Simulation summary

Crystal  Symmetry  Case  Theory  Result
Zr$_{2}$CuZn  P4/mmm  using the Zr$_{2}$AuZn cell parameters  GGA-PBEsol  near-Fermi-level density of states (DOS, window half-width ≈ 0.2 eV) 1.140 states/eV per atom; average band velocity magnitude at E$_{F}$ 3.197 10⁵ m/s
InAl2AsPSb  C2  -  GGA-PBEsol  bulk modulus B$_{0}$ 64 GPa